DFT results

According to PW6B95-D3(BJ)//ωB97X-D3(BJ), the entrance complex for the Ir(CO)₄ + H₂ abstraction channel of the gas-phase H + IrH(CO)₄ reaction (doublet state) (remark: not checked against measurements; strong spin-orbit coupling is left out) has an enthalpy at 298 K relative to the separated reactants of 0.1 kJ/mol.
At the PW6B95-D3(BJ)//ωB97X-D3(BJ) level, the pre-reaction complex of the gas-phase protolysis BCl₃ + HCOOH → BCl₂OCHO + HCl (calculated as a singlet) (remark: not checked against measurements) shows an enthalpy at 298 K relative to the separated reactants of -34.8 kJ/mol.
At the r2SCAN-D4//ωB97X-D3(BJ) level, the reactant complex of the gas-phase oxidative addition W(CO)5 + HCl → WHCl(CO)5 (singlet) (remark: not checked against measurements) shows an enthalpy at 298 K relative to the separated reactants of -61.3 kJ/mol.
At the r2SCAN-D4//ωB97X-D3(BJ) level, an intermediate local minimum on the PES of the gas-phase insertion CrO₂Cl₂ + SiH₂ → CrO₂(SiH₂Cl)Cl (total spin 0, having both the existing and the new bonds) (remark: not checked against measurements) shows an enthalpy at 298 K relative to the separated reactants of -115.6 kJ/mol.
At the r2SCAN-D4//ωB97X-D3(BJ) level, an intermediate of the gas-phase reaction Hf(CH3O)3Cp + Si(NH2)4 → Hf(CH3O)2(NH2)Cp + Si(NH2)3(OCH3) (singlet, with both the old and the new bonds; second reactant: a molecular model of an amino group; surface modeled: silicon nitride) (remark: not checked against measurements) shows an enthalpy at 298 K relative to the separated reactants of -53.9 kJ/mol.
At the PBE0-D3(BJ)//ωB97X-D3(BJ) level, the reactant complex of the gas-phase oxidative addition Ru(CO)3 + HI → RuHI(CO)3 (singlet) (remark: not checked against measurements) shows an enthalpy at 298 K relative to the separated reactants of -92.6 kJ/mol.
At the PW6B95-D3(BJ)//ωB97X-D3(BJ) level, the product complex of the gas-phase silylation Ta(N(CH3)2)5 + SiH4 → Ta(N(CH3)2)4(SiH3) + HN(CH3)2 (calculated as a singlet) (remark: not checked against measurements) shows an enthalpy at 298 K relative to the separated reactants of 11.6 kJ/mol.
According to PW6B95-D3(BJ)//ωB97X-D3(BJ), the product complex of the gas-phase protolysis Al(CH3CH(CH3)O)(CH3)2 + HI → Al(CH3)2I + CH3CH(CH3)OH (calculated as a singlet) (remark: not checked against measurements) has an enthalpy at 298 K relative to the separated reactants of -120.2 kJ/mol.
At the r2SCAN-D4//ωB97X-D3(BJ) level, the reactant complex of the gas-phase abstraction Ni(tmeda)Cl2 + CH3 → Ni(CH3N(CH3)CH2CHN(CH3)CH3)Cl2 + CH4 (doublet; tmeda: tetramethylethylenediamine) (remark: not checked against measurements; spin-contaminated) shows an enthalpy at 298 K relative to the separated reactants of -8.4 kJ/mol.
At the r2SCAN-D4//ωB97X-D3(BJ) level, the reactant complex of the gas-phase abstraction Ir(MeCp)(cod) + CH3 → Ir(cyclo[CH2CH2CHCHCH2CHCHCH])(MeCp) + CH4 (doublet; cod: 1,5-cyclooctadiene) (remark: not checked against measurements) shows an enthalpy at 298 K relative to the separated reactants of -6.2 kJ/mol.
According to PW6B95-D3(BJ)//ωB97X-D3(BJ), the reactant complex of the gas-phase reaction HfCp2Cl2 + cyclo[OSiH2OSiH2OSiH2] → Hf(OSiH2OSiH2OSiH2Cl)Cp2Cl (singlet; second reactant: a molecular model of a siloxane ring of three Si; surface modeled: silica) (remark: not checked against measurements) has an enthalpy at 298 K relative to the separated reactants of -34.0 kJ/mol.
According to ωB97M-V//ωB97X-D3(BJ), the pre-reactive complex for the oxidative addition reaction CuCl + CH₃CH₂I → Cu(C₂H₅)ClI in the gas phase (calculated as a singlet) (remark: not checked against measurements) has an enthalpy at 298 K relative to the separated reactants of -113.5 kJ/mol.